BN (F-43m), C on N's site next to Si on B's site, charge +1, spin 1/2, about C3v symmetry, nucleus: B with 4 N at 1.56 Å, 2.83 Å from the atom with the most spin, mean of 3 alike by HSE06 hybrid DFT (remark: probably depends on the cell's size) → nuclear quadrupole coupling constant of ¹¹B 0.04 MHz, atomic spin population (Voronoi partitioning) -0.003 electrons, s contribution to the site's PAW-sphere spin magnetisation -0.001 electrons, atomic p spin population ρ$_p$ (PAW sphere) -0.003 electrons